First-principles data

Mo2Zn [P-3m1] was studied in PET-MAD-S 1.6 (machine-learned potential) (remark: without LO-TO splitting), where its maximum zone-center phonon frequency (no LO-TO splitting) equals 234 cm⁻¹.